A vacancy–Ag defect pair (V_Zn–Ag_Zn) in zinc oxide (charge 0, spin 1/2, about Cs symmetry, nucleus: Zn with 4 O at 1.94 to 2.01 Å, 2.01 Å from the atom with the most spin) was studied in DD-PBE0 on HSE06 geometries (remark: the isotropic part lacks core polarization), where its a_iso(⁶⁷Zn) equals -17.5 MHz and its Zn-67 anisotropic HFCC A_dip (A∥ = A_iso + 2A_dip) equals -1.60 MHz.